According to r²SCAN, a two-dimensional (2D) nanosheet of ordered Hf₀.₅Ti₀.₅S₂ has an ionization potential (IP) of 6.42 eV. At the r²SCAN level, a two-dimensional (2D) nanosheet of MoSTe (uniaxial strain ε_xx = -2%, x ∥ shortest lattice vector) (remark: doubtful) shows an ionization potential (IP) of 6.08 eV. At the r2SCAN+rVV10 level, a sheet of Sn3Se5S (+3% biaxial strain in its plane) (remark: doubtful) shows an ionization potential (IP) of 6.60 eV. At the r²SCAN level, a sheet of InGaTe2 (remark: doubtful) shows an ionization potential (IP) of 5.64 eV. At the HSE06 level, a sheet of PbCdBr4 (+1% biaxial strain in its plane) shows an ionization potential (IP) of 7.39 eV. According to PBE, a two-dimensional (2D) nanosheet of TiCl₃ has an ionization potential (IP) of 5.17 eV. According to PBEsol, a two-dimensional (2D) nanosheet of Bi₂Te₂Se has an ionization potential (IP) of 5.43 eV. According to r²SCAN, a two-dimensional (2D) nanosheet of PtTe₂ has an ionization potential (IP) of 4.92 eV. According to LDA, a two-dimensional (2D) nanosheet of ordered Zr₀.₅Ti₀.₅PCl (remark: doubtful) has an ionization potential (IP) of 6.58 eV. According to HSE06@PBE, a two-dimensional (2D) nanosheet of BiSbTe₃ (biaxial in-plane strain ε = -3%) has an ionization potential (IP) of 4.84 eV. According to PBEsol, a two-dimensional (2D) nanosheet of SnSeS (remark: doubtful) has an ionization potential (IP) of 6.51 eV. At the PBE level, a sheet of Hf2ZrS3Se3 (+2% uniaxial strain along a shortest lattice vector) shows an ionization potential (IP) of 5.86 eV. According to WC, a two-dimensional (2D) nanosheet of InS has an ionization potential (IP) of 6.33 eV. At the PBE level, a two-dimensional (2D) nanosheet of Hf₂TiSnS₈ (biaxial in-plane strain ε = +0.8%) shows an ionization potential (IP) of 6.33 eV. According to PBE, a two-dimensional (2D) nanosheet of GeTe has an ionization potential (IP) of 4.24 eV. At the HSEsol level, a two-dimensional (2D) nanosheet of MoSeTe (biaxial in-plane strain ε = +2.4%) (remark: doubtful) shows an ionization potential (IP) of 6.02 eV. At the PBEsol level, a two-dimensional (2D) nanosheet of Sb₂SeTe₂ (biaxial in-plane strain ε = +0.5%) (remark: doubtful) shows an ionization potential (IP) of 5.49 eV. According to PBEsol, a two-dimensional (2D) nanosheet of TlBr has an ionization potential (IP) of 5.27 eV. According to LDA, a two-dimensional (2D) nanosheet of ordered HfS₁.₅Se₀.₅ has an ionization potential (IP) of 6.11 eV. According to LDA, a sheet of Sb3InSe2Te4 (+0.75% uniaxial strain in its plane, at right angles to a shortest lattice vector) (remark: doubtful) has an ionization potential (IP) of 5.23 eV. At the WC level, a two-dimensional (2D) nanosheet of InSbSeTe₂ (using the BiSbSeTe₂ cell parameters) (remark: doubtful) shows an ionization potential (IP) of 5.47 eV. At the r²SCAN level, a sheet of Sn2SeTe (remark: doubtful: the k-points may have missed a band edge, or a crossing of bands) shows an ionization potential (IP) of 4.35 eV. At the PBEsol level, a two-dimensional (2D) nanosheet of ordered W₀.₅Mo₀.₅Se₂ shows an ionization potential (IP) of 5.24 eV. According to r²SCAN, a sheet of Ga6TeS2Se3 (remark: doubtful) has an ionization potential (IP) of 6.00 eV.